First-principles data

substitutional O on the C site with added H near the SiO₂/4H-SiC{0001} interface, 4H-SiC(0001) Si-face/SiO₂, interface no. 1, 4.2 Å on the semiconductor side by DFT-HSE06 (remark: one site in one model; not checked against measurements) -> passivation reaction energy (negative if exothermic) exchanging atoms with H2 molecules (Fermi level at mid-gap of 4H-SiC) 0.10 eV
H-decorated N dangling bond at an Si–N–Si site close to the Si₃N₄-on-Si(001) interface, within non-crystalline Si₃N₄, 3.1 Å from interface no. 1 by HISS (remark: one site in one model; a lower structure may be missing; not checked against measurements) -> passivation reaction energy (negative if exothermic) exchanging atoms with H2 molecules (Fermi level at mid-gap of Si) -1.72 eV
C on O's site with added H near the interface of amorphous SiO2 on β-Ga2O3(-201), 3.2 Å into the β-Ga2O3 from interface 1 by DFT-HSE06 (remark: one site in one model; includes a wider rearrangement of the stack; an unsure charge correction; the passivant doesn't stay bonded at the defect; its depth differs with its charge; not checked against measurements) -> passivation reaction energy (negative if exothermic) exchanging atoms with H2 molecules (Fermi level at mid-gap of β-Ga2O3) -3.39 eV
C on N's site with added H near the interface of Si3N4 on the polar faces of GaN, 6.0 Å from the Si₃N₄/N-face GaN(0001̄) interface (interface 2), on the GaN side by DFT-r2SCAN (remark: one site in one model; not checked against measurements) -> passivation reaction energy (negative if exothermic) exchanging atoms with H2 molecules (Fermi level at mid-gap of GaN) -0.08 eV